{"formula": "K2 Nb1 S4 V1", "sg": "P-6m2, No. 187", "xc": "PBEsol+DMFT", "highest long-lived on-site d-electron moment in the paramagnetic (PM) phase [Bohr magnetons]": 0.160, "largest equal-time local magnetic moment of any d shell [Bohr magnetons]": 1.884}
{"formula": "ScFeC2", "sg": "Amm2", "case": "on the lattice of ErFeC2", "xc": "PBEsol+DMFT", "highest long-lived on-site d-electron moment in the paramagnetic (PM) phase [Bohr magnetons]": 0.515, "largest equal-time local magnetic moment of any d shell [Bohr magnetons]": 1.803, "QP mass enhancement": 1.484}
{"formula": "RhC6N6H3", "sg": "P-31m, No. 162", "xc": "PBEsol+DMFT", "highest long-lived on-site d-electron moment in the paramagnetic (PM) phase [Bohr magnetons]": 0.044, "largest equal-time local magnetic moment of any d shell [Bohr magnetons]": 1.214}
{"formula": "Co7Sn", "sg": "Fm-3m", "case": "+1.6% uniaxial strain along [110]", "xc": "PBEsol+DMFT", "highest long-lived on-site d-electron moment in the paramagnetic (PM) phase [Bohr magnetons]": 0.926, "largest equal-time local magnetic moment of any d shell [Bohr magnetons]": 1.698, "QP mass enhancement": 2.130}
{"formula": "Bi2 Fe1 O6", "sg": "Pnnm, No. 58", "case": "5 GPa", "xc": "PBEsol+DMFT", "highest long-lived on-site d-electron moment in the paramagnetic (PM) phase [Bohr magnetons]": 2.496, "largest equal-time local magnetic moment of any d shell [Bohr magnetons]": 2.844}
{"formula": "Ge1 Ni1 Si1 Y1", "sg": "Cmcm, No. 63", "xc": "PBEsol+DMFT", "highest long-lived on-site d-electron moment in the paramagnetic (PM) phase [Bohr magnetons]": 0.030, "largest equal-time local magnetic moment of any d shell [Bohr magnetons]": 0.967, "QP mass enhancement": 1.057}
{"formula": "Ba2 Nb1 O6 Sn1", "sg": "P4/mmm, No. 123", "xc": "PBEsol+DMFT", "highest long-lived on-site d-electron moment in the paramagnetic (PM) phase [Bohr magnetons]": 0.634, "largest equal-time local magnetic moment of any d shell [Bohr magnetons]": 1.511, "QP mass enhancement": 1.792}
{"formula": "Mn1 Ni1 Pt6", "sg": "I4/mmm, No. 139", "xc": "PBEsol+DMFT", "highest long-lived on-site d-electron moment in the paramagnetic (PM) phase [Bohr magnetons]": 3.870, "largest equal-time local magnetic moment of any d shell [Bohr magnetons]": 3.995}
{"formula": "VMn2Si", "sg": "P4/mmm", "case": "+3% biaxial strain in the (001) plane", "xc": "PBEsol+DMFT", "highest long-lived on-site d-electron moment in the paramagnetic (PM) phase [Bohr magnetons]": 0.445, "largest equal-time local magnetic moment of any d shell [Bohr magnetons]": 1.924, "QP mass enhancement": 1.547}
{"formula": "Hf2CrMn3", "sg": "R-3m", "xc": "PBEsol+DMFT", "highest long-lived on-site d-electron moment in the paramagnetic (PM) phase [Bohr magnetons]": 0.704, "largest equal-time local magnetic moment of any d shell [Bohr magnetons]": 2.138, "QP mass enhancement": 1.662}
{"formula": "Co1 Mn1 Ni2 Pt2", "sg": "P2, No. 3", "xc": "PBEsol+DMFT", "highest long-lived on-site d-electron moment in the paramagnetic (PM) phase [Bohr magnetons]": 3.560, "largest equal-time local magnetic moment of any d shell [Bohr magnetons]": 3.721}
{"formula": "B2 Ga2 Ru3", "sg": "Cmmm, No. 65", "xc": "PBEsol+DMFT", "highest long-lived on-site d-electron moment in the paramagnetic (PM) phase [Bohr magnetons]": 0.128, "largest equal-time local magnetic moment of any d shell [Bohr magnetons]": 1.504, "QP mass enhancement": 1.159}
{"formula": "Ir1 Pd2", "sg": "Pnma, No. 62", "case": "in the unit cell of CoPd2", "xc": "PBEsol+DMFT", "highest long-lived on-site d-electron moment in the paramagnetic (PM) phase [Bohr magnetons]": 0.051, "largest equal-time local magnetic moment of any d shell [Bohr magnetons]": 0.773, "QP mass enhancement": 1.044}
{"formula": "Nb3W6Ta2Mo", "sg": "Immm", "case": "at 4.5 GPa", "xc": "PBEsol+DMFT", "highest long-lived on-site d-electron moment in the paramagnetic (PM) phase [Bohr magnetons]": 0.052, "largest equal-time local magnetic moment of any d shell [Bohr magnetons]": 1.729, "QP mass enhancement": 1.028}
{"formula": "Cr4 N3", "sg": "I4/mmm, No. 139", "xc": "PBEsol+DMFT", "highest long-lived on-site d-electron moment in the paramagnetic (PM) phase [Bohr magnetons]": 3.047, "largest equal-time local magnetic moment of any d shell [Bohr magnetons]": 3.315}
{"formula": "Co1 Mn4 Ni2 Pd1", "sg": "Cmmm, No. 65", "case": "10 GPa", "xc": "PBEsol+DMFT", "highest long-lived on-site d-electron moment in the paramagnetic (PM) phase [Bohr magnetons]": 1.230, "largest equal-time local magnetic moment of any d shell [Bohr magnetons]": 2.372, "QP mass enhancement": 2.260}